formula	case	theory	remark	Ag interstitial/interstitialcy migration energy, [-101] direction [eV]	Ag interstitial/interstitialcy migration energy, [1-21] direction [eV]
Ag diffusion along the coincidence interface of Cu(111) with Al-terminated α-Al2O3(0001)	matched at 13:4 surface cells, rotated by 13.9°, Al2O3 strained by -4.2% and -4.2%	DFT (r2SCAN)	this method missed its lab check; an idealized interface; metastable, as the host can rebuild around the defect; the cell's two interfaces act on each other across the thin layer	1.21	1.21